DFT results

crystal	system	theory	remark	E_seg,min (from a substitutional site in bulk CuAl2, negative if bound) [eV]
theta-phase CuAl2, (101)[010] symmetric tilt GB, Ag on Cu site	solute concentration at the boundary of 1 atom/0.92 nm²	PBEsol	not checked against measurements; a lower structure of the clean boundary exists	-0.18